Simulation summary

Li2HgAlF8 (Cmmm, no. 65); r2SCAN shifted to the HSE06 gap; a-axis refractive index at 589 nm 1.13; real part of the refractive index for E ∥ b at 589 nm 1.91; refractive index n in the crystallographic c direction at λ = 589 nm 1.55
RaEu2NiO5 (Immm); r2SCAN+U shifted to the HSE06 gap; a-axis refractive index at 589 nm 2.20; real part of the refractive index for E ∥ b at 589 nm 2.36; refractive index n in the crystallographic c direction at λ = 589 nm 2.48
Pb7Bi4Se13 (C2/m, no. 12); r2SCAN shifted to the HSE06 gap + SOC; real part of the refractive index for E ∥ b at 589 nm 5.00; n (λ = 589 nm, E at 32° to c) 4.77; 589 nm refractive index along an indicatrix axis inclined at 25° to a 5.08
K2SbO2(PO4) (Pnma, no. 62); r2SCAN shifted to the HSE06 gap; a-axis refractive index at 589 nm 1.64; real part of the refractive index for E ∥ b at 589 nm 1.66; refractive index n in the crystallographic c direction at λ = 589 nm 1.63